Simulation summary

At the DFT-PBE level, CoPd5GeSi2 (Amm2, No. 38) shows a ΔHf of -0.52 eV atom⁻¹.

At the PW91 level, Pb2Si3C3Sn2 (P3m1, No. 156) (remark: doubtful: it includes the strain energy of another functional's geometry) shows a ΔHf of 0.38 eV atom⁻¹.

At the optB86b-vdW level, HfSiC2 (P63mc, No. 186) shows a ΔHf of -0.07 eV atom⁻¹.

At the MACE-MPA-0+D3(BJ) (machine-learned potential) level, Ba2Ta2O7 (Fd-3m) shows a ΔHf of -3.05 eV atom⁻¹.

At the optB88-vdW level, Sc2CdS4 thiospinel shows a ΔHf of -1.85 eV atom⁻¹.

At the DFT-PBE level, SrLi2Ga (R-3m) shows a ΔHf of -0.24 eV atom⁻¹.

At the WC level, SnGeO2 (P4/nmm, No. 129) (remark: doubtful: it includes the strain energy of another functional's geometry) shows a ΔHf of -1.23 eV atom⁻¹.

At the DFT-r2SCAN level, barium lead titanium oxide (BaPbTi2O6) (Amm2, No. 38) shows a ΔHf of -2.97 eV atom⁻¹.

According to PET-OMat-S (machine-learned potential), tantalum niobium nitride (TaNb3N4) (R-3m, No. 166) has a ΔHf of -0.91 eV atom⁻¹.

At the WC level, La2NiIn5Ga5 intermetallic (I-4m2, No. 119) (remark: doubtful: it includes the strain energy of another functional's geometry) shows a ΔHf of -0.29 eV atom⁻¹.

At the r2SCAN+rVV10 level, La2Mn2O7 (Fd-3m) (remark: doubtful: it includes the strain energy of another functional's geometry) shows a ΔHf of -2.86 eV atom⁻¹.

At the DFT-r2SCAN level, strontium titanium tin oxide (Sr2TiSnO6) (P4mm, No. 99) (remark: doubtful: it includes the strain energy of another functional's geometry) shows a ΔHf of -2.98 eV atom⁻¹.